First-principles data

Be on B's site next to C on N's site in BN (space group F-43m) (charge -1, spin 1/2, about C3v symmetry, nucleus: B with 1 C at 1.55 Å and 3 N at 1.57 to 1.59 Å, 1.55 Å from the atom with the most spin, mean of 3 alike) was studied in DD-PBE0 on HSE06 geometries, where its isotropic ¹¹B hyperfine coupling a equals -14.0 MHz, its axial ¹¹B hyperfine coupling b (A∥ = a + 2b) equals 3.07 MHz, its quadrupole coupling eQVzz/h of ¹¹B equals -1.53 MHz and its net spin on the atom (in its Voronoi cell) equals 0.006 electrons.